Computed values

Calculations on Mg2Pt3In2 (R-3m) with r2SCAN meta-GGA yield a reflectivity for light of wavelength 450 nm of 50 %, a reflectivity for light of wavelength 550 nm of 60 %, a reflectivity for light of wavelength 633 nm of 65 % and a reflectivity for light of wavelength 650 nm of 67 %.
Calculations on MoIn4 (Im-3m) with r2SCAN meta-GGA yield a reflectivity for light of wavelength 450 nm of 47 %, a reflectivity for light of wavelength 550 nm of 51 %, a reflectivity for light of wavelength 633 nm of 48 % and a reflectivity for light of wavelength 650 nm of 47 %.
Calculations on Ba3Au4Zn2In2 (P-3m1) with r2SCAN meta-GGA yield a reflectivity for light of wavelength 450 nm of 49 %, a reflectivity for light of wavelength 550 nm of 53 %, a reflectivity for light of wavelength 633 nm of 59 % and a reflectivity for light of wavelength 650 nm of 59 %.
With r2SCAN meta-GGA, we obtain for AgS (Cmcm) a reflectivity for light of wavelength 450 nm of 17 %, a reflectivity for light of wavelength 550 nm of 11 %, a reflectivity for light of wavelength 633 nm of 18 % and a reflectivity for light of wavelength 650 nm of 18 %.
Calculations on YScRh2 (Fm-3m) with r2SCAN meta-GGA yield a reflectivity for light of wavelength 450 nm of 28 %, a reflectivity for light of wavelength 550 nm of 47 %, a reflectivity for light of wavelength 633 nm of 53 % and a reflectivity for light of wavelength 650 nm of 55 %.
With r2SCAN meta-GGA, we obtain for Ca3Ni7C2 (R-3m) a reflectivity for light of wavelength 450 nm of 43 %, a reflectivity for light of wavelength 550 nm of 49 %, a reflectivity for light of wavelength 633 nm of 52 % and a reflectivity for light of wavelength 650 nm of 53 %.
Calculations on PrRh3C (Pm-3m) with r2SCAN meta-GGA yield a reflectivity for light of wavelength 450 nm of 51 %, a reflectivity for light of wavelength 550 nm of 55 %, a reflectivity for light of wavelength 633 nm of 49 % and a reflectivity for light of wavelength 650 nm of 49 %.
With r2SCAN meta-GGA, we obtain for BaLa5 (P4/mmm) a reflectivity for light of wavelength 450 nm of 68 %, a reflectivity for light of wavelength 550 nm of 66 %, a reflectivity for light of wavelength 633 nm of 67 % and a reflectivity for light of wavelength 650 nm of 67 %.
Calculations on Sm2CdGe2 (P4/mbm) with r2SCAN meta-GGA yield a reflectivity for light of wavelength 450 nm of 51 %, a reflectivity for light of wavelength 550 nm of 52 %, a reflectivity for light of wavelength 633 nm of 48 % and a reflectivity for light of wavelength 650 nm of 47 %.
Calculations on LaMn2Al9 (P6/mmm) with r2SCAN meta-GGA yield a reflectivity for light of wavelength 450 nm of 55 %, a reflectivity for light of wavelength 550 nm of 54 %, a reflectivity for light of wavelength 633 nm of 61 % and a reflectivity for light of wavelength 650 nm of 60 %.
Calculations on Ca8Pd2Al (C2/m) with r2SCAN meta-GGA yield a reflectivity for light of wavelength 450 nm of 52 %, a reflectivity for light of wavelength 550 nm of 63 %, a reflectivity for light of wavelength 633 nm of 66 % and a reflectivity for light of wavelength 650 nm of 67 %.
With r2SCAN meta-GGA, we obtain for Zr2Pd3Pt3 (Pmmm) a reflectivity for light of wavelength 450 nm of 65 %, a reflectivity for light of wavelength 550 nm of 63 %, a reflectivity for light of wavelength 633 nm of 62 % and a reflectivity for light of wavelength 650 nm of 61 %.
Calculations on SrZn5 (Pnma) with r2SCAN meta-GGA yield a reflectivity for light of wavelength 450 nm of 63 %, a reflectivity for light of wavelength 550 nm of 62 %, a reflectivity for light of wavelength 633 nm of 60 % and a reflectivity for light of wavelength 650 nm of 59 %.
Calculations on Zr5Rh3 (P6_3/mcm) with r2SCAN meta-GGA yield a reflectivity for light of wavelength 450 nm of 51 %, a reflectivity for light of wavelength 550 nm of 56 %, a reflectivity for light of wavelength 633 nm of 60 % and a reflectivity for light of wavelength 650 nm of 60 %.
With r2SCAN meta-GGA, we obtain for WRh8 (I4/mmm) a reflectivity for light of wavelength 450 nm of 74 %, a reflectivity for light of wavelength 550 nm of 73 %, a reflectivity for light of wavelength 633 nm of 73 % and a reflectivity for light of wavelength 650 nm of 73 %.